With r2SCAN, we obtain for tetragonal CdAg₂GeTe₄ in I4̄ a lattice thermal conductivity along the most conductive direction at 300 K (BTE, r2SCAN) of 1.09 W/m-K.
Calculations on CaPb3Te4 in Cmmm with r²SCAN+rVV10 yield a lattice thermal conductivity along the most conductive direction at 300 K (BTE, r2SCAN) of 1.60 W/m-K.